First-principles data

formula & space group & theory & ω$_{p}$ [eV] & root-mean-square Fermi velocity [×10⁵ m/s] & figure of merit ρ$_{0λ}$ [×10⁻¹⁶ Ω m²] & lowest plasma frequency ω$_{p}$ [eV] & max. plasma freq. [eV] & resistivity–mean free path product along the best axis [×10⁻¹⁶ Ω m²] \\
\hline
cesium chromium iodide (Cs$_{2}$CrI$_{4}$) & I4/mmm, #139 & r2SCAN+U+rVV10 & 1.60 & 6.29 & 124 & 0.25 & 1.95 & 83.6 \\